1. conversion of [Pt(OH)4(H2O)2] to [Pt(C5H7O2)(OH)3(H2O)2] in water with uptake of C5H8O2 and release of H2O, ligand, in any protonation state: acetylacetonate: LC-ωPBE-D3(BJ)/SMD//B3LYP-D4 with no outer waters (remark: not checked against measurements, and ωB97M-V/SMD's mean absolute error on binding constants is 9.3 log units) log K_eq at 25 °C 8.0
2. the aqueous equilibrium [SiO(OH)3]⁻ + C9H7NO ⇌ [Si(C9H6NO)(OH)4]⁻, ligand, in any protonation state: 8-hydroxyquinolinate: ωB97M-V/C-PCM//B3LYP-D4 with no outer waters (remark: not checked against measurements, and ωB97M-V/SMD's mean absolute error on binding constants is 9.3 log units) log K_eq at 25 °C -2.1
3. conversion of [WO2(C2H3O2)(OH)(H2O)2] to [WO2(C2H4O2)2(OH)2] in water with uptake of C2H4O2 and release of H2O, ligand, in any protonation state: acetate: PBE0-D3(BJ)/SMD//B3LYP-D4 with 12 explicit outer waters (remark: not checked against measurements, and ωB97M-V/SMD's mean absolute error on binding constants is 2.5 log units) log K_eq at 25 °C -3.8
4. aqueous [TaO(OH)4(H2O)]⁻ + C4H6O5 ⇌ [Ta(C4H3O5)(OH)3]⁻ + 3 H2O, ligand, in any protonation state: L-malate: ωB97M-V/C-PCM//B3LYP-D4 with no outer waters (remark: not checked against measurements, and ωB97M-V/SMD's mean absolute error on binding constants is 9.3 log units) log K_eq at 25 °C 19.9
5. the aqueous equilibrium [Sn(OH)6]²⁻ + C6H6O2 ⇌ [Sn(C6H4O2)(OH)4]²⁻ + 2 H2O, ligand, in any protonation state: catecholate: PBE0-D3(BJ)/SMD//B3LYP-D4 with 12 explicit outer waters (remark: not checked against measurements, and ωB97M-V/SMD's mean absolute error on binding constants is 2.5 log units) log K_eq at 25 °C 11.1
6. aqueous [Sb(OH)6]⁻ + C6H8O7 ⇌ [Sb(C6H5O7)(OH)3]⁻ + 3 H2O, ligand, in any protonation state: citrate: ωB97M-V/SMD//B3LYP-D4 with no outer waters (remark: not checked against measurements, and ωB97M-V/SMD's mean absolute error on binding constants is 9.3 log units) log K_eq at 25 °C 10.9, ΔG°_rxn(25 °C) -62.0 kJ mol⁻¹
7. aqueous [TaO(OH)4(H2O)]⁻ + C2H5NO2 ⇌ [TaO(C2H4NO2)(OH)3]⁻ + 2 H2O, ligand, in any protonation state: acetohydroxamate: ωB97M-V/SMD//B3LYP-D4 with 12 explicit outer waters plus a DLPNO-CCSD(T) correction found without them (remark: not checked against measurements, and ωB97M-V/SMD's mean absolute error on binding constants is 2.5 log units) log K_eq at 25 °C 7.5
8. reaction of [Ti(C2O4)2(OH)2]²⁻ with C2H2O4 in water to give [Ti(C2O4)3]²⁻ plus 2 H2O, ligand, in any protonation state: oxalate: ωB97M-V/SMD//B3LYP-D4 with no outer waters (remark: not checked against measurements, and ωB97M-V/SMD's mean absolute error on binding constants is 9.3 log units) log K_eq at 25 °C 6.2, ΔG°_rxn(25 °C) -35.4 kJ mol⁻¹
9. binding of neutral C7H6O3 to [TaO(OH)3(H2O)2] in water yielding [Ta(C7H4O3)(OH)3(H2O)] and 2 H2O, ligand, in any protonation state: salicylate: r²SCAN-D4/SMD//B3LYP-D4 with no outer waters (remark: not checked against measurements, and ωB97M-V/SMD's mean absolute error on binding constants is 9.3 log units) log K_eq at 25 °C 7.7
10. reaction [Zr(OH)2(H2O)6]²⁺ + C2H4O3 ⇌ [Zr(C2H3O3)(OH)(H2O)5]²⁺ + 2 H2O in aqueous solution, ligand, in any protonation state: glycolate: LC-ωPBE-D3(BJ)/SMD//B3LYP-D4 with no outer waters (remark: not checked against measurements, and ωB97M-V/SMD's mean absolute error on binding constants is 9.3 log units) log K_eq at 25 °C 6.0
11. conversion of [Hf(OH)4(H2O)2] to [Hf(C4H5NO4)(OH)2(H2O)3] in water with uptake of C4H7NO4 and release of H2O, ligand, in any protonation state: iminodiacetate: r²SCAN-D4/SMD//B3LYP-D4 with no outer waters (remark: not checked against measurements, and ωB97M-V/SMD's mean absolute error on binding constants is 9.3 log units) log K_eq at 25 °C 10.0
12. reaction [TaO(OH)4(H2O)]⁻ + C6H6O ⇌ [Ta(C6H5O)(OH)5]⁻ + H2O in aqueous solution, ligand, in any protonation state: phenolate: PBE0-D3(BJ)/SMD//B3LYP-D4 with no outer waters (remark: not checked against measurements, and ωB97M-V/SMD's mean absolute error on binding constants is 9.3 log units) log K_eq at 25 °C 1.6
13. the aqueous equilibrium [TeO(OH)2(H2O)2] + C3H4O4 ⇌ [Te(C3H3O4)(OH)3(H2O)] + H2O, ligand, in any protonation state: malonate: r²SCAN-D4/SMD//B3LYP-D4 with 12 explicit outer waters (remark: not checked against measurements, and ωB97M-V/SMD's mean absolute error on binding constants is 2.5 log units) log K_eq at 25 °C 2.0
14. aqueous equilibrium [Hf(OH)4(H2O)2] + H3P2O7⁻ + H⁺ ⇌ [Hf(H2P2O7)(OH)2(H2O)4], ligand, in any protonation state: pyrophosphate: r²SCAN-D4/SMD//B3LYP-D4 with no outer waters and a literature proton hydration energy (remark: not checked against measurements, and ωB97M-V/SMD's mean absolute error on binding constants is 9.3 log units) log K_eq at 25 °C 18.0
15. reaction [TiO(H2O)5]²⁺ + C2H8O7P2 ⇌ [Ti(C2H8O7P2)(OH)2(H2O)2]²⁺ + 2 H2O in aqueous solution, ligand, in any protonation state: 1-hydroxyethane-1,1-diphosphonate: PBE0-D3(BJ)/SMD//B3LYP-D4 with 12 explicit outer waters (remark: not checked against measurements, and ωB97M-V/SMD's mean absolute error on binding constants is 2.5 log units; a species often fell apart among outer waters) log K_eq at 25 °C 6.8
16. exchange equilibrium [Hf(H3SiO4)(OH)5]^2- + H4SiO4 <=> [Hf(H3SiO4)2(OH)4]^2- + H2O in aqueous medium, ligand, in any protonation state: silicate: ωB97M-V/C-PCM//B3LYP-D4 with no outer waters (remark: not checked against measurements, and ωB97M-V/SMD's mean absolute error on binding constants is 9.3 log units) log K_eq at 25 °C 8.5
17. exchange equilibrium [TiO(OH)4]^2- + C6H6O3 <=> [TiO(C6H5O3)(OH)3]^2- + H2O in aqueous medium, ligand, in any protonation state: maltolate: ωB97M-V/C-PCM//B3LYP-D4 with no outer waters (remark: not checked against measurements, and ωB97M-V/SMD's mean absolute error on binding constants is 9.3 log units) log K_eq at 25 °C 4.9
18. the aqueous equilibrium [Hf(OH)4(H2O)2] + C6H6O3 ⇌ [Hf(C6H5O3)(OH)3(H2O)2] + H2O, ligand, in any protonation state: maltolate: ωB97M-V/SMD//B3LYP-D4 with 12 explicit outer waters (remark: not checked against measurements, and ωB97M-V/SMD's mean absolute error on binding constants is 2.5 log units) log K_eq at 25 °C 8.8, ΔG°_rxn(25 °C) -50.2 kJ mol⁻¹
19. the aqueous equilibrium [Hf(OH)4(H2O)2] + C5H9NO4 ⇌ [Hf(C5H7NO4)(OH)2(H2O)2] + 2 H2O, ligand, in any protonation state: L-glutamate: ωB97M-V/SMD//B3LYP-D4 with no outer waters (remark: not checked against measurements, and ωB97M-V/SMD's mean absolute error on binding constants is 9.3 log units) log K_eq at 25 °C 9.5, ΔG°_rxn(25 °C) -54.1 kJ mol⁻¹
20. conversion of [Ge(OH)4] to [Ge(C4H5O5)(OH)3] in water with uptake of C4H6O5 and release of H2O, ligand, in any protonation state: L-malate: r²SCAN-D4/SMD//B3LYP-D4 with 12 explicit outer waters (remark: not checked against measurements, and ωB97M-V/SMD's mean absolute error on binding constants is 2.5 log units) log K_eq at 25 °C 0.3
21. the aqueous equilibrium [NbO(C2O4)(OH)(H2O)2] + C2H2O4 ⇌ [NbO(C2HO4)(C2O4)(H2O)2] + H2O, ligand, in any protonation state: oxalate: PBE0-D3(BJ)/SMD//B3LYP-D4 with 12 explicit outer waters (remark: not checked against measurements, and ωB97M-V/SMD's mean absolute error on binding constants is 2.5 log units) log K_eq at 25 °C -0.6
22. aqueous [TaO(OH)4(H2O)]⁻ + C6H5NO2 ⇌ [TaO(C6H4NO2)(OH)3]⁻ + 2 H2O, ligand, in any protonation state: picolinate: ωB97M-V/SMD//B3LYP-D4 with 12 explicit outer waters plus a DLPNO-CCSD(T) correction found without them (remark: not checked against measurements, and ωB97M-V/SMD's mean absolute error on binding constants is 2.5 log units) log K_eq at 25 °C 7.5
23. the aqueous equilibrium [WO4]²⁻ + C2H5NO2 ⇌ [WO3(C2H3NO2)]²⁻ + H2O, ligand, in any protonation state: acetohydroxamate: r²SCAN-D4/SMD//B3LYP-D4 with no outer waters (remark: not checked against measurements, and ωB97M-V/SMD's mean absolute error on binding constants is 9.3 log units) log K_eq at 25 °C 2.3
24. reaction [WO3(OH)]⁻ + C4H6O5 ⇌ [WO2(C4H4O5)(OH)]⁻ + H2O in aqueous solution, ligand, in any protonation state: L-malate: PBE0-D3(BJ)/SMD//B3LYP-D4 with 12 explicit outer waters (remark: not checked against measurements, and ωB97M-V/SMD's mean absolute error on binding constants is 2.5 log units) log K_eq at 25 °C 8.1